Calculated properties

At the HSE level, Ba<sub>2</sub>TiSnO<sub>6</sub> (P4/mmm) (under +1.8% shear between [001] and [110]) shows a mean nearest-neighbor separation of 2.162 Å, a minimum distance from Sn to its nearest neighbors of 2.032 Å and a maximum first-shell bond length around tin of 2.076 Å. According to HSE, RbSeO<sub>2</sub>F (P2<sub>1</sub>/m) (+1.6% biaxial strain in (001), no Poisson relaxation) has a mean nearest-neighbor separation of 1.962 Å, a minimum distance from F to its nearest neighbors of 1.862 Å and a maximum first-shell bond length around fluorine of 1.862 Å. According to HSE, Zn<sub>6</sub>S<sub>3</sub>Se<sub>2</sub>Te (R3m) (under +3% shear between [0001] and [1-100]) has a mean nearest-neighbor separation of 2.399 Å, a minimum distance from Zn to its nearest neighbors of 2.333 Å and a maximum first-shell bond length around zinc of 2.656 Å. At the HSE level, anti-Ruddlesden–Popper Ca4As2O (I4/mmm) (+1.5% biaxial strain in the (100) plane, other dimensions held) shows a mean nearest-neighbor separation of 2.605 Å, a minimum distance from O to its nearest neighbors of 2.273 Å and a maximum first-shell bond length around oxygen of 2.307 Å. At the r²SCAN level, LaRu4Sb12 (Im-3) (+1.5% uniaxial strain along [001], other dimensions held) shows a mean nearest-neighbor separation of 2.688 Å, a minimum distance from La to its nearest neighbors of 3.507 Å and a maximum first-shell bond length around lanthanum of 3.560 Å. According to r²SCAN, MgB<sub>2</sub>Se<sub>4</sub> (I4/m) (in the MgB<sub>2</sub>S<sub>4</sub> lattice) has a mean nearest-neighbor separation of 2.116 Å and a Se-site bond length averaged over the 2 nearest neighbours of 2.032 Å. At the GGA-PBEsol level, MnFe<sub>2</sub>Ni<sub>8</sub> (C2/m) (+3.6% [100] uniaxial strain, lateral dimensions fixed) shows a mean nearest-neighbor separation of 2.457 Å, a minimum distance from Fe to its nearest neighbors of 2.440 Å and a maximum first-shell bond length around iron of 2.582 Å. According to r²SCAN, Hf<sub>6</sub>PdSn (P3) (in the Ti<sub>6</sub>PdSn lattice) has a mean nearest-neighbor separation of 2.627 Å and an average distance from the Hf site to the atoms in its nearest-neighbour shell of 2.952 Å. At the r2SCAN+D3(BJ) level, W<sub>3</sub>MoSe<sub>4</sub>Te<sub>4</sub> (Cm) (+2% [100] uniaxial strain, lateral dimensions fixed) shows a mean nearest-neighbor separation of 2.594 Å, a minimum distance from Mo to its nearest neighbors of 2.539 Å and a maximum first-shell bond length around molybdenum of 2.719 Å. At the GGA-PBEsol level, YCo<sub>2</sub>Si<sub>2</sub> (Fmmm) (in the UCo<sub>2</sub>Si<sub>2</sub> lattice) shows a mean nearest-neighbor separation of 2.383 Å and an Y-site bond length averaged over the 16 nearest neighbours of 3.010 Å. At the HSE level, SnS<sub>2</sub> (Fd-3m) (under +3.6% shear between [001] and [110]) shows a mean nearest-neighbor separation of 2.559 Å, a minimum distance from S to its nearest neighbors of 2.550 Å and a maximum first-shell bond length around sulfur of 2.581 Å. According to GGA-PBEsol, Cu<sub>3</sub>Pd<sub>3</sub>C<sub>2</sub> (R32) (in the Cu<sub>3</sub>Ni<sub>3</sub>C<sub>2</sub> lattice) has a mean nearest-neighbor separation of 1.913 Å and a Pd-site bond length averaged over the 2 nearest neighbours of 1.958 Å. At the r²SCAN level, La4SbP2Se (P2/m) (on the lattice of La4AsP2Se) shows a mean nearest-neighbor separation of 3.010 Å and a Sb-site bond length averaged over the 6 nearest neighbours of 3.142 Å. At the GGA-PBEsol level, CdMnS<sub>2</sub> (Cm) (+1% biaxial strain in (100), no Poisson relaxation) shows a mean nearest-neighbor separation of 2.406 Å, a minimum distance from Cd to its nearest neighbors of 2.511 Å and a maximum first-shell bond length around cadmium of 2.541 Å. At the r²SCAN level, SrNi<sub>3</sub>O<sub>4</sub> (Cmmm) (in the SrCu<sub>3</sub>O<sub>4</sub> lattice) shows a mean nearest-neighbor separation of 1.981 Å and a Ni-site bond length averaged over the 4 nearest neighbours of 1.906 Å. According to r²SCAN, Sr2Pd4As3Pb (P-4m2) (-2.25% biaxial strain in the (110) plane, other dimensions held) has a mean nearest-neighbor separation of 2.671 Å, a minimum distance from Pd to its nearest neighbors of 2.412 Å and a maximum first-shell bond length around palladium of 2.683 Å.